Simulation summary

Cd2NbS2 (#160) was studied in r²SCAN+rVV10, where its solar absorptivity of a planar surface equals 45 %, its −ε_1/ε_2 at 633 nm equals 0.11 and its R at 633 nm equals 42 %.
Within r²SCAN, AlB2-type TiB2 (P6/mmm) is found to have a solar absorptivity of a planar surface of 42 %, a −ε_1/ε_2 at 633 nm of 0.00, a R at 633 nm of 57 % and a T_vis (daylight, 10 nm thick film) of 21 %.
SrIn8 (I4/mmm) was studied in r²SCAN, where its solar absorptivity of a planar surface equals 18 %, its −ε_1/ε_2 at 633 nm equals 1.29, its R at 633 nm equals 83 %, its T_vis (daylight, 10 nm thick film) equals 13 %, its reflectance difference between polarizations at 633 nm equals 5 points and its E_p,mid/E_p,max of the three principal plasma energies equals 0.81.
Within r²SCAN, CuThCl (#164) is found to have a solar absorptivity of a planar surface of 61 % and an E_p,mid/E_p,max of the three principal plasma energies of 1.
Sr2Au3Zn (Pmm2) was studied in r²SCAN+rVV10, where its solar absorptivity of a planar surface equals 38 %, its −ε_1/ε_2 at 633 nm equals 0.45, its R at 633 nm equals 48 %, its T_vis (daylight, 10 nm thick film) equals 40 % and its reflectance difference between polarizations at 633 nm equals 45 points.
PtZnSb (#216) was studied in r²SCAN, where its solar absorptivity of a planar surface equals 39 %, its −ε_1/ε_2 at 633 nm equals 0.19, its R at 633 nm equals 46 % and its T_vis (daylight, 10 nm thick film) equals 39 %.
Within r²SCAN, Li2PtGa (F-43m) is found to have a solar absorptivity of a planar surface of 21 %, a −ε_1/ε_2 at 633 nm of 2.72, a R at 633 nm of 85 %, a T_vis (daylight, 10 nm thick film) of 45 %, a reflectance difference between polarizations at 633 nm of 0 points and an imaginary part of the interband dielectric function averaged over 800–2500 nm of 24.1.
Within r²SCAN, LiAu2In (#225) is found to have a solar absorptivity of a planar surface of 19 %, a −ε_1/ε_2 at 633 nm of 1.09, a R at 633 nm of 74 %, a T_vis (daylight, 10 nm thick film) of 22 %, a reflectance difference between polarizations at 633 nm of 0 points and an E_p,mid/E_p,max of the three principal plasma energies of 1.
Within r²SCAN, Y2Ru2Ge (#71) is found to have a solar absorptivity of a planar surface of 43 %, a −ε_1/ε_2 at 633 nm of 0.00, a R at 633 nm of 50 %, a T_vis (daylight, 10 nm thick film) of 27 %, a reflectance difference between polarizations at 633 nm of 12 points and an imaginary part of the interband dielectric function averaged over 800–2500 nm of 39.1.
AuCd-type MoPt was studied in r²SCAN, where its solar absorptivity of a planar surface equals 38 %, its −ε_1/ε_2 at 633 nm equals 0.00, its R at 633 nm equals 57 % and its T_vis (daylight, 10 nm thick film) equals 13 %.
Within r²SCAN, CaZnAl (#62) is found to have a solar absorptivity of a planar surface of 39 %, a −ε_1/ε_2 at 350 nm of 0.69, a R at 350 nm of 59 %, a T_vis (daylight, 10 nm thick film) of 20 %, a reflectance difference between polarizations at 350 nm of 12 points and an E_p,mid/E_p,max of the three principal plasma energies of 0.75.
Within r²SCAN, BaMg4P (#63) is found to have a solar absorptivity of a planar surface of 34 %, a −ε_1/ε_2 at 532 nm of 0.73, a R at 532 nm of 63 %, a T_vis (daylight, 10 nm thick film) of 23 %, a reflectance difference between polarizations at 532 nm of 19 points and an E_p,mid/E_p,max of the three principal plasma energies of 0.96.